Crystal & Symmetry & Functional & Result \\
\hline
Ba₂Rh₉B₆(11-20) slab & P6/mmm & DFT (r2SCAN) & E_vac − EF 3.52 eV \\
LuNi2Ga & Fm-3m & DFT (r2SCAN) & D_calc 10.38 g/cm^3; signed distance to the hull of all other phases (positive above) 117 meV/atom; cohesive energy (E_coh) 4.58 eV atom⁻¹; DOS at EF 0.58 per eV per atom \\
Mg4Ni3Si4 & Pm & DFT (r2SCAN) & heat of formation -0.29 eV atom⁻¹ \\
Rb₄MgCdO₄ & I222 & DFT (r2SCAN) & atomic volume 20.1 Å^3/atom \\